Relaxed structures from a DFT study of interstitial H near the interface of Al2O3 on In0.5Ga0.5As(110)

They can include metastable forms and reference structures, such as a clean host or a free molecule. Learned potentials proposed many of the starting structures, and made any amorphous part.

A periodic cell (Al60As54Ga30H5In24O90, charge +1), relaxed in r2SCAN:
263
Lattice="11.849 0 0 0 12.4576 0 0.4713 -0.3127 30.4117" pbc="T T T"
As 7.343 8.457 0.12
As 1.594 4.251 0.152
As 1.547 8.367 0.161
As 1.549 0.161 0.383
As 7.578 4.445 0.454
Ga 3.029 6.338 0.477
Ga 8.867 6.637 0.641
Ga 8.992 10.172 0.615
As 7.8 0.1 0.791
Ga 2.636 10.43 0.814
Ga 2.719 2.258 0.904
Ga 8.694 2.393 1.086
H 8.641 -0.02 2.041
In 0.205 4.318 2.39
In 0.225 8.366 2.437
In 6.02 8.384 2.42
In 0.081 0.071 2.565
In 5.863 0.084 2.636
As 4.409 2.23 2.643
In 5.948 4.356 2.594
As 4.336 6.378 2.587
As 10.374 6.353 2.551
As 4.356 10.433 2.56
As 10.398 10.395 2.609
As 10.434 2.252 2.73
As 1.667 4.269 4.597
As 7.594 4.251 4.636
Ga 8.975 6.327 4.639
As 1.679 8.379 4.622
As 7.573 8.38 4.559
Ga 8.94 10.445 4.642
As 1.674 0.089 4.652
As 7.557 0.075 4.665
Ga 3.019 2.19 4.716
Ga 8.93 2.162 4.739
Ga 3.066 6.326 4.687
Ga 3.03 10.456 4.672
In 11.921 0.059 6.729
In 6.008 4.222 6.745
In 11.921 4.222 6.687
As 4.411 6.292 6.738
As 10.321 6.292 6.71
In 6.015 8.36 6.687
In 11.91 8.372 6.688
As 4.415 10.439 6.707
As 10.313 10.448 6.694
In 5.998 0.067 6.78
As 4.402 2.147 6.763
As 10.328 2.138 6.76
As 1.675 0.041 8.796
As 7.605 0.048 8.84
Ga 3.024 2.129 8.834
Ga 8.969 2.119 8.836
As 1.656 4.198 8.783
As 7.61 4.192 8.818
Ga 3.021 6.275 8.783
Ga 8.974 6.269 8.807
As 7.617 8.345 8.765
As 1.657 8.351 8.765
Ga 3.035 10.418 8.765
Ga 8.966 10.431 8.778
As 4.417 6.241 10.813
In 6.018 8.306 10.849
As 4.441 10.392 10.785
As 10.319 10.405 10.839
In 5.997 0.035 10.922
In 11.935 0.02 10.885
As 4.399 2.098 10.903
As 10.331 2.098 10.897
In 6.007 4.166 10.902
In 11.941 4.163 10.897
As 10.344 6.243 10.882
In 11.933 8.335 10.872
As 1.729 -0.038 12.932
As 1.74 4.142 12.947
Ga 3.076 6.229 12.871
As 1.726 8.313 12.911
As 7.583 8.278 12.948
Ga 3.131 10.373 12.86
Ga 8.88 10.403 12.856
As 7.554 0.036 13.021
Ga 3.082 2.051 13.016
Ga 8.941 2.081 12.958
As 7.572 4.163 13.01
Ga 8.966 6.223 12.955
In 11.822 -0.088 14.871
As 10.433 2.082 14.935
As 10.238 10.318 14.864
As 4.554 10.421 14.871
In 12.023 4.128 15.033
As 4.343 6.196 14.98
As 10.423 6.205 14.98
In 5.976 8.243 15.04
In 11.932 8.363 14.96
In 5.955 4.115 15.112
As 4.426 2.013 15.153
In 6.218 0.017 15.33
Ga 2.587 6.457 16.703
Ga 3.014 10.325 16.743
As 1.575 -0.098 16.927
Ga 8.922 10.277 16.95
Ga 2.78 2.01 17.015
As 7.887 3.878 16.953
Ga 9.014 6.049 16.986
Ga 9.516 1.843 17.219
As 7.566 8.078 17.155
As 1.377 8.496 17.169
As 1.479 4.242 17.32
As 7.815 0.01 17.461
H 3.99 10.467 17.988
H 7.169 3.999 18.281
O 3.575 6.596 18.334
O 10.339 9.936 18.301
O 10.772 2.738 18.424
O 9.978 5.49 18.834
O 3.412 1.396 18.883
Al 11.316 4.351 19.034
O 10.452 0.397 19.105
O 4.991 4.012 19.12
Al 11.006 11.279 19.225
Al 2.116 0.088 19.281
Al 3.795 5.227 19.391
Al 3.872 7.791 19.588
Al 7.053 8.391 19.602
O 5.172 8.97 19.568
Al 9.756 9.038 19.735
O 8.071 9.814 19.698
O 0.818 11.117 19.739
Al 11.164 1.75 19.947
O 8.773 7.597 19.856
Al 4.045 2.621 19.975
O 6.298 11.498 20.058
O 2.794 4.014 20.225
Al 9.021 5.967 20.242
O 1.116 1.309 20.258
Al 4.877 10.56 20.312
O 3.222 11.238 20.273
O 5.963 2.239 20.383
Al 6.262 3.956 20.367
O 0.748 5.663 20.433
O 2.317 8.322 20.375
O 7.367 5.326 20.532
O 4.537 6.435 20.519
Al 1.911 10.065 20.564
Al 6.354 0.616 20.723
O 10.956 3.547 20.706
O 11.279 8.462 20.715
O 10.091 10.67 20.796
Al 8.139 11.136 20.777
Al 0.812 7.343 20.915
O 8.074 0.458 21.12
O 6.713 7.883 21.378
Al 1.679 4.553 21.482
Al 5.962 6.253 21.59
O 10.699 1.153 21.715
O 3.579 2.074 21.666
Al 1.883 1.726 21.776
O 5.465 4.425 21.901
O 9.852 5.873 21.866
Al 11.183 9.884 22.012
O 5.302 0.361 22.066
O 5.014 10.125 22.09
Al 9.036 1.347 22.238
Al 10.242 4.136 22.224
O 1.192 9.908 22.177
O 7.801 10.401 22.409
O 1.163 3.135 22.516
Al 6.48 9.185 22.536
O 8.775 3.081 22.617
O 2.646 5.37 22.714
O 0.592 7.032 22.732
O 1.448 0.44 22.951
Al 4.869 1.915 22.977
Al 10.649 7.1 22.998
Al 11.502 0.366 23.067
O 5.223 6.52 23.164
O 10.446 8.828 23.249
Al 4.807 11.548 23.21
Al 4.345 4.954 23.316
O 11.062 11.191 23.34
O 8.956 0.377 23.725
O 11.159 4.3 23.714
Al 1.979 9.595 23.726
O 2.903 8.112 23.844
O 6.487 1.906 23.9
Al 1.982 6.543 23.908
Al 7.993 11.318 23.943
O 4.312 3.35 24.039
O 4.142 0.668 24.145
Al 7.639 3.234 24.117
O 3.241 10.823 24.105
O 6.158 8.669 24.176
O 6.297 11.62 24.189
Al 0.496 2.92 24.291
O 11.215 1.478 24.401
Al 4.545 7.568 24.392
Al 2.4 0.511 24.457
O 10.144 6.611 24.609
O 6.967 4.687 24.657
Al 10.752 10.015 24.658
O 2.099 2.178 24.95
O 3.626 5.949 24.907
O 0.696 9.627 24.943
O 8.938 10.26 25.002
Al 9.525 1.209 25.239
Al 6.025 0.605 25.271
Al 11.249 5.245 25.253
O 8.867 2.857 25.374
O 0.93 6.301 25.382
Al 3.729 2.73 25.57
O 12.102 3.751 25.863
Al 6.569 8.415 25.886
Al 3.398 10.951 25.927
O 2.152 -0.252 26.013
O 7.73 0.444 25.986
O 7.547 6.932 26.073
Al 9.295 6.932 26.13
O 4.861 8.045 26.124
O 5.029 1.736 26.35
Al 6.875 5.237 26.285
O 4.987 11.41 26.3
O 10.833 10.358 26.537
Al 3.824 5.54 26.636
O 3.025 3.925 26.733
O 2.62 9.588 26.73
O 10.216 5.555 26.763
Al 0.792 9.821 26.767
Al 8.93 10.016 26.799
O 10.101 1.296 26.908
O 7.132 9.727 26.913
O 5.406 5.329 27.101
Al 1.223 6.718 27.116
Al 9.002 2.987 27.178
Al 1.362 3.606 27.235
O 9.502 8.306 27.208
O 2.931 6.876 27.442
O 7.767 4.253 27.489
O 12.196 8.181 27.539
Al 3.794 8.467 27.508
Al 7.929 0.302 27.75
Al 5.777 10.675 27.702
Al 1.861 0.237 27.773
O 1.018 1.897 27.789
O 0.76 5.196 27.941
O 0.754 11.272 27.93
O 9.042 11.395 27.956
Al 4.992 1.148 28.1
Al 11.161 1.786 28.186
O 6.305 -0.183 28.319
O 3.459 0.433 28.298
O 8.069 1.952 28.329
O 10.441 3.407 28.341
Al 10.827 11.226 28.335
Al 10.879 5.128 28.357
O 4.763 9.51 28.471
Al 10.702 8.17 28.567
Al 6.94 3.296 28.843
O 5.437 2.522 29.033
O 11.004 0.391 29.289
O 10.506 6.548 29.327
O 10.619 9.748 29.374
H 4.587 6.026 29.756
H 11.789 0.281 29.903

A periodic cell (Al60As54Ga30H5In24O90, charge +1), relaxed in r2SCAN:
263
Lattice="11.849 0 0 0 12.4576 0 0.4713 -0.3127 30.4117" pbc="T T T"
As 1.644 8.251 0.182
As 7.374 8.257 0.18
As 1.634 12.388 0.306
As 7.825 4.135 0.418
Ga 3.253 6.399 0.517
Ga 9.07 1.892 0.627
As 1.949 4.14 0.599
Ga 8.904 6.442 0.647
Ga 8.957 10.024 0.718
Ga 2.791 10.287 0.82
As 7.742 12.268 0.806
Ga 2.888 1.897 0.942
H 8.566 12.288 2.078
In 6.162 4.157 2.502
In 0.304 8.213 2.458
In 6.125 8.221 2.495
In 0.197 12.335 2.528
As 10.48 1.988 2.622
In 0.152 4.113 2.565
As 4.494 6.173 2.623
As 10.436 6.216 2.561
As 4.436 10.241 2.619
As 10.467 10.226 2.636
As 4.523 2.087 2.697
In 5.901 12.361 2.743
As 7.684 4.094 4.632
As 1.756 8.211 4.636
As 7.665 8.237 4.618
As 1.748 12.381 4.648
Ga 9.018 2.003 4.671
As 1.732 4.107 4.661
Ga 3.144 6.161 4.693
Ga 9.051 6.178 4.658
Ga 3.093 10.293 4.707
Ga 9.039 10.297 4.679
As 7.646 12.376 4.703
Ga 3.082 2.027 4.75
In 0.138 -0.064 6.726
As 10.382 2.002 6.732
In 0.124 4.082 6.742
In 6.084 4.083 6.735
As 4.48 6.149 6.747
As 10.383 6.157 6.734
In 0.129 8.228 6.702
In 6.073 8.227 6.718
As 4.479 10.307 6.733
As 10.395 10.315 6.726
In 6.064 -0.065 6.804
As 4.468 2.015 6.786
As 1.727 -0.065 8.799
Ga 9.025 2.009 8.826
As 1.711 4.087 8.819
As 7.663 4.079 8.822
Ga 3.079 6.161 8.792
Ga 9.023 6.159 8.822
As 1.718 8.237 8.777
As 7.67 8.236 8.79
Ga 3.085 10.311 8.78
Ga 9.023 10.319 8.793
As 7.663 -0.063 8.859
Ga 3.077 2.02 8.854
As 4.463 6.151 10.823
As 4.482 10.308 10.799
As 10.367 10.318 10.849
In 11.974 -0.061 10.883
In 6.036 -0.049 10.929
As 4.44 2.014 10.92
As 10.367 2.012 10.904
In 6.054 4.076 10.907
In 11.976 4.075 10.921
As 10.382 6.156 10.897
In 6.056 8.221 10.862
In 11.975 8.243 10.873
As 1.759 -0.099 12.933
Ga 3.108 6.16 12.876
As 1.757 8.244 12.915
Ga 3.154 10.309 12.864
Ga 8.908 10.342 12.852
As 7.586 -0.025 13.024
Ga 3.108 1.993 13.027
Ga 8.973 2.02 12.978
As 1.764 4.08 12.969
As 7.603 4.099 13.022
Ga 8.991 6.159 12.963
As 7.614 8.219 12.958
In 11.842 -0.124 14.864
In 11.933 8.316 14.943
As 10.257 10.281 14.855
As 4.564 10.381 14.875
As 10.448 2.037 14.973
As 4.371 6.156 14.982
As 10.425 6.162 14.994
In 5.991 8.208 15.039
In 5.992 4.079 15.136
In 12.032 4.091 15.05
As 4.445 1.99 15.158
In 6.217 -0.017 15.314
Ga 2.6 6.462 16.683
Ga 3.008 10.313 16.736
As 1.597 -0.091 16.915
Ga 8.903 10.263 16.915
Ga 2.787 2.029 17.011
As 7.911 3.829 16.983
Ga 9.002 6.024 16.999
As 1.367 8.489 17.149
As 7.558 8.062 17.16
Ga 9.574 1.761 17.291
As 1.494 4.261 17.325
As 7.795 -0.025 17.438
H 3.969 10.44 17.989
H 7.165 3.969 18.296
O 3.575 6.639 18.319
O 10.314 9.977 18.275
O 10.796 2.808 18.431
O 9.96 5.538 18.837
O 3.388 1.438 18.889
O 10.45 0.476 19.017
O 4.963 4.057 19.122
Al 11.322 4.424 19.061
Al 10.964 11.335 19.188
Al 2.089 0.131 19.274
Al 3.771 5.275 19.386
Al 3.843 7.838 19.575
Al 7.019 8.434 19.602
O 5.144 9.016 19.573
Al 9.718 9.095 19.711
O 8.027 9.864 19.675
O 0.77 11.172 19.722
Al 11.151 1.813 19.94
O 8.741 7.654 19.859
Al 4.009 2.674 19.977
O 6.244 11.553 20.061
O 2.762 4.073 20.227
Al 8.979 6.02 20.228
O 3.178 11.277 20.25
O 1.088 1.352 20.256
O 2.279 8.362 20.35
Al 4.832 10.602 20.319
O 5.916 2.289 20.405
Al 6.227 4.006 20.375
O 0.697 5.702 20.409
O 7.328 5.38 20.522
O 4.498 6.485 20.52
Al 1.864 10.104 20.53
Al 6.294 0.664 20.745
O 10.928 3.598 20.716
O 11.257 8.53 20.667
O 10.048 10.74 20.752
Al 8.077 11.189 20.752
Al 0.768 7.391 20.89
O 8.025 0.516 21.093
O 6.678 7.936 21.38
Al 1.641 4.609 21.48
Al 5.921 6.31 21.594
O 10.65 1.182 21.67
O 3.535 2.132 21.663
Al 1.846 1.774 21.777
O 9.801 5.93 21.849
O 5.433 4.485 21.909
Al 11.15 9.948 21.965
O 5.235 0.405 22.08
O 1.159 9.963 22.146
O 4.953 10.176 22.099
Al 8.991 1.397 22.214
Al 10.183 4.198 22.208
O 7.733 10.475 22.387
O 1.126 3.187 22.51
Al 6.431 9.242 22.535
O 8.723 3.134 22.588
O 2.598 5.431 22.713
O 0.545 7.081 22.708
Al 11.453 0.411 23.036
O 1.401 0.497 22.954
Al 4.807 1.969 22.98
Al 10.598 7.155 22.975
O 5.177 6.585 23.164
O 10.392 8.881 23.176
Al 4.739 11.597 23.232
Al 4.301 5.021 23.32
O 11.012 11.238 23.296
O 8.905 0.43 23.7
O 11.109 4.389 23.683
Al 1.938 9.658 23.703
O 2.867 8.177 23.823
O 6.432 1.966 23.887
Al 1.937 6.614 23.904
Al 7.929 11.373 23.938
O 4.253 3.41 24.035
Al 7.581 3.301 24.091
O 3.181 10.891 24.125
O 4.068 0.742 24.159
O 6.111 8.733 24.175
O 6.23 11.679 24.201
O 11.158 1.55 24.345
Al 0.433 2.989 24.255
Al 4.505 7.644 24.392
Al 2.326 0.567 24.48
O 6.912 4.751 24.649
O 10.092 6.709 24.601
Al 10.693 10.034 24.595
O 3.577 6.023 24.904
O 0.674 9.675 24.908
O 2.028 2.239 24.979
O 8.841 10.272 24.958
Al 9.488 1.269 25.208
Al 11.195 5.338 25.223
Al 6 0.681 25.257
O 8.807 2.912 25.333
O 0.883 6.374 25.387
Al 3.686 2.775 25.565
O 12.024 3.828 25.815
Al 6.528 8.508 25.892
O 2.043 -0.2 26.037
O 7.702 0.469 25.961
Al 3.299 11.008 25.956
O 7.499 7.01 26.067
Al 9.249 7.031 26.139
O 4.796 8.168 26.122
O 5.009 1.801 26.339
Al 6.832 5.307 26.279
O 4.893 11.448 26.328
O 10.754 10.309 26.38
Al 3.769 5.606 26.627
O 2.979 3.98 26.724
O 10.188 5.652 26.744
O 2.497 9.699 26.823
Al 0.637 9.929 26.762
Al 8.957 10.093 26.782
O 10.081 1.405 26.858
O 7.111 9.813 26.927
Al 8.963 3.038 27.134
Al 1.294 3.644 27.14
O 5.356 5.423 27.083
Al 1.164 6.785 27.135
O 9.428 8.362 27.279
O 2.88 6.945 27.437
O 7.72 4.302 27.474
Al 3.715 8.555 27.514
O 12.137 8.25 27.579
Al 7.891 0.328 27.724
Al 5.727 10.72 27.701
Al 1.747 0.328 27.792
O 0.933 2 27.832
O 0.742 5.211 27.947
O 0.492 11.465 27.955
O 9.054 11.461 27.978
Al 4.947 1.214 28.083
Al 11.064 1.846 28.221
O 6.256 -0.131 28.305
O 3.362 0.6 28.265
O 8.029 1.98 28.265
O 10.381 3.493 28.305
Al 10.839 5.192 28.321
O 4.713 9.561 28.499
Al 10.646 8.238 28.605
Al 6.944 3.315 28.845
Al 10.71 11.471 28.764
O 5.42 2.57 29.037
O 10.518 6.584 29.339
O 10.698 0.702 29.491
O 10.587 9.801 29.475
H 4.705 5.908 29.729
H 1.528 3.628 29.808

A periodic cell (Al60As54Ga30H5In24O90, charge -1), relaxed in r2SCAN:
263
Lattice="11.849 0 0 0 12.4576 0 0.4713 -0.3127 30.4117" pbc="T T T"
As 1.631 3.983 0.214
As 7.589 7.915 0.182
As 1.653 8.089 0.215
As 1.632 12.252 0.353
Ga 3.093 6.028 0.536
As 7.686 3.91 0.576
Ga 9.035 1.779 0.665
Ga 8.992 9.871 0.67
Ga 9.061 5.997 0.768
As 7.74 12.103 0.807
Ga 2.698 1.929 0.93
Ga 2.743 10.139 0.921
H 8.542 12.101 2.091
In 0.23 3.956 2.438
In 0.264 8.046 2.441
In 6.153 8 2.389
In 0.162 12.196 2.53
In 6.025 3.956 2.599
As 4.438 6.02 2.627
As 10.45 10.077 2.645
As 4.403 1.907 2.689
As 10.466 1.865 2.656
As 10.475 6.007 2.75
As 4.468 10.049 2.655
In 5.855 12.226 2.699
As 1.716 3.938 4.641
As 1.735 8.058 4.639
As 7.624 8.072 4.606
Ga 8.998 1.855 4.679
As 7.652 3.939 4.673
Ga 3.123 6.001 4.692
Ga 9.026 6.026 4.737
Ga 3.092 10.124 4.725
Ga 8.991 10.139 4.655
As 1.726 12.209 4.667
As 7.605 12.236 4.688
Ga 3.05 1.859 4.762
In 0.107 3.935 6.705
In 0.105 8.09 6.683
In 6.051 8.078 6.705
As 10.352 10.167 6.723
In 0.113 12.233 6.724
As 4.444 1.861 6.809
As 10.363 1.851 6.758
In 6.06 3.929 6.756
As 4.456 6 6.766
As 10.366 6.011 6.804
As 4.458 10.16 6.783
In 6.048 12.246 6.793
Ga 9.012 1.868 8.845
As 1.678 3.947 8.817
Ga 3.056 6.019 8.793
As 1.693 8.101 8.775
As 7.642 8.095 8.801
Ga 3.063 10.173 8.823
Ga 8.999 10.177 8.789
As 1.694 12.25 8.822
Ga 3.045 1.879 8.851
As 7.646 3.937 8.852
Ga 9.004 6.022 8.859
As 7.641 12.255 8.867
As 4.449 6.022 10.828
As 4.405 1.882 10.926
In 6.025 3.933 10.912
In 11.951 3.942 10.92
As 10.356 6.027 10.934
In 6.035 8.1 10.868
In 11.952 8.117 10.855
As 4.452 10.181 10.872
As 10.338 10.191 10.857
In 6.011 12.284 10.924
In 11.957 12.262 10.906
As 10.341 1.874 10.95
Ga 3.103 6.041 12.873
As 1.741 8.121 12.899
Ga 8.878 10.242 12.852
Ga 3.093 1.889 13.031
Ga 8.951 1.883 13.028
As 1.744 3.972 12.976
As 7.559 3.954 13.042
Ga 8.928 6.015 12.96
As 7.589 8.107 12.974
Ga 3.14 10.189 12.957
As 1.755 12.246 12.964
As 7.526 12.306 13.05
In 11.804 8.138 14.807
As 10.256 10.204 14.832
In 11.878 12.233 14.918
As 10.463 1.926 15.02
As 10.329 6.002 14.982
As 4.36 6.066 14.985
In 12.022 4 15.064
In 6.005 8.103 15.078
As 4.49 10.229 15.054
As 4.442 1.909 15.16
In 5.992 3.997 15.18
In 6.171 -0.123 15.357
Ga 2.557 6.353 16.652
Ga 2.744 9.955 16.768
Ga 8.938 10.249 16.902
Ga 2.819 1.982 17.02
As 7.92 3.784 17.029
As 1.675 12.243 16.972
Ga 8.992 5.995 17.055
As 1.065 8.204 17.079
As 7.587 8.047 17.192
Ga 9.616 1.732 17.35
As 1.492 4.181 17.331
As 7.814 -0.062 17.422
O 3.558 6.717 18.238
H 3.47 9.533 18.21
O 10.368 10.053 18.26
H 7.189 3.857 18.358
O 10.783 2.901 18.468
O 3.414 1.522 18.909
O 9.96 5.609 18.856
O 10.499 0.564 18.97
O 4.976 4.184 19.103
Al 11.331 4.511 19.112
Al 11.017 11.417 19.168
Al 2.124 0.207 19.311
Al 3.815 5.437 19.392
Al 3.86 8.06 19.362
Al 7.071 8.533 19.623
O 5.269 9.156 19.557
Al 9.767 9.196 19.714
O 8.078 9.966 19.661
O 0.807 11.268 19.765
O 8.797 7.757 19.875
Al 11.166 1.907 19.954
Al 4.02 2.808 19.97
O 6.293 11.679 20.057
O 1.111 1.455 20.25
O 2.791 4.223 20.215
O 3.247 11.332 20.192
Al 9.003 6.123 20.261
O 2.289 8.435 20.293
O 5.932 2.415 20.401
Al 6.242 4.135 20.357
O 0.684 5.785 20.389
O 4.547 6.709 20.412
Al 4.913 10.696 20.354
O 7.348 5.497 20.507
Al 1.92 10.168 20.515
O 11.309 8.648 20.643
Al 6.322 0.79 20.747
O 10.927 3.695 20.749
O 10.093 10.849 20.726
Al 8.116 11.308 20.727
Al 0.794 7.483 20.875
O 8.057 0.646 21.081
O 6.741 8.047 21.396
Al 1.661 4.728 21.479
Al 5.901 6.461 21.555
O 10.662 1.278 21.651
O 3.547 2.262 21.655
Al 1.858 1.901 21.775
O 5.403 4.644 21.853
O 9.826 6.035 21.876
Al 11.206 10.05 21.944
O 5.227 0.511 22.043
O 1.222 10.052 22.131
O 5.005 10.268 22.104
Al 9.011 1.526 22.218
Al 10.209 4.308 22.256
O 7.776 10.603 22.364
O 1.132 3.311 22.495
O 8.742 3.252 22.614
Al 6.498 9.351 22.551
O 2.614 5.55 22.706
O 0.569 7.169 22.695
O 1.422 0.604 22.925
Al 11.472 0.528 23.029
Al 4.822 2.074 22.982
Al 10.635 7.245 23.025
O 5.176 6.71 23.135
O 10.441 8.982 23.157
O 11.042 11.349 23.244
Al 4.762 11.702 23.209
Al 4.314 5.142 23.315
O 8.948 0.557 23.694
O 11.134 4.502 23.728
Al 1.989 9.766 23.694
O 2.889 8.276 23.822
O 6.447 2.062 23.869
Al 1.949 6.719 23.93
Al 7.958 11.514 23.92
O 4.282 3.526 24.02
O 4.089 0.83 24.129
Al 7.588 3.396 24.129
O 3.242 10.985 24.102
O 6.173 8.817 24.173
O 6.255 11.785 24.151
O 11.19 1.673 24.333
Al 0.467 3.118 24.287
Al 2.346 0.701 24.448
Al 4.53 7.752 24.387
O 10.118 6.808 24.64
Al 10.722 10.163 24.561
O 6.91 4.842 24.688
O 2.072 2.365 24.918
O 3.595 6.126 24.896
O 0.706 9.832 24.86
O 8.873 10.398 24.9
Al 9.523 1.379 25.223
Al 5.973 0.735 25.278
Al 11.219 5.431 25.311
O 8.827 3.016 25.357
O 0.896 6.501 25.41
Al 3.691 2.929 25.569
O 12.097 3.935 25.848
O 7.701 0.549 25.929
Al 6.568 8.6 25.898
Al 3.364 11.174 25.927
O 2.063 -0.078 25.99
O 7.528 7.105 26.109
O 4.824 8.29 26.096
Al 9.286 7.113 26.196
O 4.986 1.91 26.319
Al 6.833 5.419 26.322
O 10.794 10.54 26.315
O 4.964 11.637 26.278
Al 3.746 5.733 26.641
O 2.974 4.101 26.734
Al 0.694 10.148 26.692
Al 8.986 10.26 26.715
O 10.187 5.716 26.8
O 2.562 9.876 26.77
O 10.1 1.43 26.862
O 7.138 9.948 26.878
O 5.339 5.572 27.073
Al 8.984 3.208 27.152
Al 1.14 6.943 27.188
O 9.483 8.565 27.158
Al 1.294 3.792 27.263
O 2.88 7.102 27.415
O 7.7 4.422 27.531
O 12.239 8.519 27.467
Al 3.731 8.694 27.47
Al 7.926 0.453 27.692
Al 5.773 10.855 27.667
Al 1.757 0.456 27.752
O 0.937 2.081 27.798
O 0.51 11.618 27.931
O 0.757 5.363 27.973
O 9.059 11.571 27.963
Al 4.939 1.311 28.071
Al 11.067 1.956 28.219
O 8.047 2.096 28.228
O 10.412 3.592 28.218
O 6.285 -0.005 28.285
O 3.374 0.635 28.254
O 4.753 9.692 28.433
Al 10.86 5.347 28.531
Al 10.744 8.509 28.454
Al 10.721 11.61 28.748
Al 6.947 3.379 28.878
O 5.406 2.673 28.995
O 10.698 6.966 29.111
O 10.68 0.81 29.5
O 10.606 9.964 29.453
H 4.634 5.709 29.8
H 10.689 4.918 30.223
